DFT results

## O interstitial near the amorphous Al2O3/amorphous InGaZnO4 interface, 5.0 Å into the amorphous Al2O3 from interface 2, bonded to 2 Al + 1 O at charge 0, bonded to 3 Al at charge -2
HSE06 results
remark: one site in one model; this method missed its lab check; includes rebonding
configuration-coordinate difference ΔQ between the 0 and -2 charge states: 16.4 amu^½ Å

## α-cristobalite SiO2(101) with 4.9 Cl per nm², reaction HfCl4 → HfCl3* + Cl* (opening one of the surface's Si-O bonds), 1.63 nm² cell, gas at 10 Pa
transition-state theory on r2SCAN+rVV10 results
remark: this method missed its lab check on sticking probabilities
Arrhenius activation energy at 250 °C, relative to the adsorbed state: 2.42 eV
log10 of the first-order pre-exponential factor for reaction of the adsorbed species in s⁻¹ at 250 °C: 11.6
log10(k/s⁻¹) from the adsorbed state at 250 °C: -11.8
log10(k_−1/s⁻¹) for the reverse step at 250 °C: 7.0
lg(rf / s⁻¹) per site, reverse reaction excluded, T = 250 °C: -21.6

## bare (111) face of copper, reaction Hf(OtBu)4 → C16H35HfO4* + H* (by C-H scission; Hf(OtBu)4 = tetrakis(tert-butoxo)hafnium) at a full inhibitor layer of acetylacetone (enol) (bound by Hacac → C5H7O2* + ½ H2; 2.7 per nm²), less one molecule per cell,, 1.48 nm² cell, gas at 10 Pa
transition-state theory on r2SCAN+rVV10 results
remark: not checked against measurements; the inhibitors move aside, over an unknown barrier; with estimated vibrations
log10 of the first-order pre-exponential factor for reaction of the adsorbed species in s⁻¹ at 250 °C: 11.6
log10(k/s⁻¹) from the adsorbed state at 250 °C: -0.5

## low-density a-InGaZnO4 model with ρ = 5.24 g·cm⁻³, O vacancy (charge +1; the missing O was bonded to 1 In, 2 Ga and 1 Zn; nearest metals Ga at 1.8 Å, Ga at 1.9 Å, In at 2.7 Å, Zn at 2.9 Å and Zn at 3.7 Å)
HSE06 on r2SCAN geometries results
remark: not checked against measurements; a learned potential made the glass; this form is never the stable one in HSE06
In, Ga and H hyperfine-induced ESR width (SD of the full spectrum about its centre): 73.9 mT
standard deviation of the full EPR spectrum due to In, Ga and H hyperfine splittings excluding the largest-contributing nucleus: 11.1 mT
spin participation ratio (as a fraction of a cell of about 170 atoms): 0.037

## bare Al(110) following chlorine adsorption, 1.1 × 10¹⁴ cm⁻² Cl added, reaction HCl(g) → Cl(surface) + 1/2 H2(g), 0.90 nm² cell
rev-vdW-DF2//r2SCAN+rVV10 results
remark: r2SCAN+rVV10 missed its lab check
coverage-averaged reaction energy, 0 → this coverage: -1.51 eV

## wurtzite-type Zn0.67Mg0.33O containing In at 8.33% of cation sites and charge-balancing cation vacancies at 4.17% of cation sites, stress-free, one quasi-random Zn26Mg16In4O48 cell
r2SCAN+rVV10 results
remark: not checked against measurements
thickness coupling coefficient kt²: 39.0 %

## gas-phase dissociation BMeCl⁺ → BMe + Cl⁺
ωB97M-V//ωB97X-D3(BJ) results
remark: not checked against measurements
dissociation energy (T = 0 K): 10.45 eV

## the gas-phase dissociative ionization e⁻ + CF3CH2OCF2CHF2 → CF3CH2OCF2⁺ + CHF2 + 2 e⁻, parent molecule: 1,1,2,2-tetrafluoroethyl 2,2,2-trifluoroethyl ether
ωB97M-V//ωB97X-D3(BJ) results
thermodynamic threshold (T = 0 K): 11.56 eV

## CH3/MoSi2(110) adlayer (tetragonal, Mo/Si-terminated substrate), 1.25 nm² cell
optB88-vdW//rev-vdW-DF2 results
remark: not checked against measurements; the surface itself rearranges
ΔE_ads per adsorbate (mean, 8.8 nm^-2, negative = exothermic): -1.88 eV
ΔE_ads per adsorbate (mean, 9.6 nm^-2, negative = exothermic): -1.81 eV
ΔE_ads per adsorbate (mean, 10.4 nm^-2, negative = exothermic): -1.68 eV

## the (22-49)[1-100] symmetric tilt grain boundary in hcp Ru
r2SCAN results
largest cavity radius, center to nearest nucleus: 2.23 angstrom

## reaction in which aqueous F⁻ cleaves the Si-H bond of SiHF2-H, 3 further explicit waters, etchant at 1 mol/L, associative path
LC-ωPBE-D3(BJ)/SMD//B3LYP-D4 results
remark: this method missed its lab check; no saddle was found, so a constrained structure stands in for it
G(TS1) − G(separated reactants) for Si–F formation at 25 °C: 30.5 kJ/mol

## aqueous reaction of water with the MoO3 model cluster MoO2(OH)-OMoO2OH that breaks the Mo–O bond, 3 further explicit waters, in pure water, hydrolysis
r2SCAN-D4/SMD//B3LYP-D4 results
remark: this method missed its lab check; the change with temperature is unreliable; rough, as its top isn't a saddle; the metal has fewer neighbors than in many solids, so may react far more easily than its film; the metal may hold too few waters; ωB97M-V's barriers on metals are below measured ones; forms with a further bridge, which can be much lower, were left out
log10(k_Eyring/s⁻¹) per bond at 80 °C in pure water: 9.7
log10(k_Eyring/s⁻¹) per bond at 160 °C in pure water: 9.2

## bixbyite In2O3 (space group Ia-3), Zr on In's site, C2-symmetric In site, charge +1, no free-carrier scattering, 1e20 defects/cm³, 300 K, relaxation-time approximation
r2SCAN + T-matrix and Boltzmann transport results
remark: this method missed its lab check on dopants that give free carriers; the defect's scattering is probably a little low
frequency below which phonons contribute 50% of κL: 1.5 THz
phonon mean free path Λ corresponding to a normalized cumulative thermal conductivity of 50%: 120 nm

## the reaction cyclo[C(CH2CH3)CH2CH2CHCH]* → EtCpH* + H* on Si-terminated NiSi2(111), EtCpH: 1-ethylcyclopentadiene
optB88-vdW//rev-vdW-DF2 results
remark: not checked against measurements
surface reaction energy ΔE, each adsorbate in its own cell: 0.26 eV

## isolated Ru adatom on one Ti layer pseudomorphic with Ta(110)
PBEsol results
remark: the added element's arrangement is assumed
shortest distance to an Ti atom at the most stable adsorption site: 2.29 angstrom
vertical distance above the outermost atom of the clean surface, at the minimum-energy site: 1.55 angstrom
net atomic charge from Bader analysis at the most stable site: -1.24 e
adatom spin moment magnitude (Hirshfeld) at the preferred adsorption site: 0.00 Bohr magnetons

## dissociative electron attachment to gas-phase SiF2(NCO) producing SiF2⁻ and NCO
CCSD(T)//ωB97X-D3(BJ) results
remark: not checked against measurements
thermodynamic threshold (T = 0 K): 2.71 eV